DFT results

harmonic transition-state theory on r2SCAN+rVV10//rev-vdW-DF2 run on PF2O(ads) → PFO(ads) + F(ads) on the Mo(110) surface (remark: the same calculation in rev-vdW-DF2 missed its lab check on barriers) finished: log10(k_f/s⁻¹) at 200 °C = 7.8, log10(k_f/s⁻¹) at 300 °C = 8.8, log10(k_f/s⁻¹) at 400 °C = 9.4, lg(k_rev/s⁻¹) at 300 °C, site-normalised, unit coverages = 2.1
harmonic transition-state theory on r2SCAN+rVV10//rev-vdW-DF2 run on the reaction SiH(CH3)3* → Si(CH3)3* + H* on Ru(0001) precovered with 11.8 Si per nm², 1.02 nm² cell (remark: the same calculation in rev-vdW-DF2 missed its lab check on clean surfaces' barriers; the surface itself rearranges; the layer rearranges into a lower form than its reference; counts from the reactant's rearranged layer; may be too fast, as any rise to the separated fragments isn't counted) finished: log10(k_f/s⁻¹) at 200 °C = 9.7, log10(k_f/s⁻¹) at 300 °C = 10.0, log10(k_f/s⁻¹) at 400 °C = 10.3
harmonic transition-state theory on rev-vdW-DF2 run on the reaction cyclo[CCCHCHCHCH]* + O* → cyclo[CCCCHCHCH]* + OH* on Rh(211) (remark: this method missed its lab check on barriers) finished: log10 of the forward reaction rate per site in s⁻¹ at unit coverages and 200 °C = -2.4, log10 of the forward reaction rate per site in s⁻¹ at unit coverages and 300 °C = 0.4, log10 of the forward reaction rate per site in s⁻¹ at unit coverages and 400 °C = 2.4, lg(k_rev/s⁻¹) at 300 °C, site-normalised, unit coverages = 1.2
harmonic transition-state theory on rev-vdW-DF2 run on SiH2N(C(CH3)(NCH3))(CH3)* + H* formation from SiH3N(C(CH3)(NCH3))(CH3)* on (100)-oriented, nickel-terminated δ-Ni2Si (axes chosen so that b < a < c) (remark: this method missed its lab check on barriers; it probably has a faster way to split) finished: log10(k_f/s⁻¹) at 200 °C = 13.0, log10(k_f/s⁻¹) at 300 °C = 13.1, log10(k_f/s⁻¹) at 400 °C = 13.1, lg(k_rev/s⁻¹) at 300 °C, site-normalised, unit coverages = 10.4, reactive sticking coefficient at 300 °C (log10) = 0.0
harmonic transition-state theory on RPBE//rev-vdW-DF2 run on surface reaction Mo(NH2)F5(ads) → Mo(HF)(NH)F4(ads) on Mo/N-terminated β-Mo2N(001) (remark: only an estimate, as no saddle converged; further bonds break past the saddle) finished: log10(k_f/s⁻¹) at 200 °C = 1.9, log10(k_f/s⁻¹) at 300 °C = 4.0, log10(k_f/s⁻¹) at 400 °C = 5.5
harmonic transition-state theory on optB88-vdW//rev-vdW-DF2 run on surface reaction CH3OH* + Cl* ⟶ CH3O* + HCl* on the Ir(111) slab (remark: the same calculation in rev-vdW-DF2 missed its lab check on barriers) finished: log10 of the forward reaction rate per site in s⁻¹ at unit coverages and 200 °C = 1.0, log10 of the forward reaction rate per site in s⁻¹ at unit coverages and 300 °C = 3.2, log10 of the forward reaction rate per site in s⁻¹ at unit coverages and 400 °C = 4.8, lg(k_rev/s⁻¹) at 300 °C, site-normalised, unit coverages = 12.1
harmonic transition-state theory on optB88-vdW//rev-vdW-DF2 run on reaction cyclo[CCHCHCHCHCH]* → cyclo[CCCHCHCHCH]* + H* on Si-terminated hexagonal MoSi2(10-11) (remark: the same calculation in rev-vdW-DF2 missed its lab check on barriers) finished: log10(k_f/s⁻¹) at 200 °C = 3.2, log10(k_f/s⁻¹) at 300 °C = 4.8, log10(k_f/s⁻¹) at 400 °C = 5.9, lg(k_rev/s⁻¹) at 300 °C, site-normalised, unit coverages = 1.2